Simulation summary

| Compound | Functional | Remark | Thermochemical threshold at 0 K [eV] |
|---|---|---|---|
| gas-phase reaction e + ZrF(OH)2 → OH⁺ + ZrF(OH) + 2e | CCSD(T)//ωB97X-D3(BJ) | not checked against measurements; a ground state's spin is unsure | 18.73 |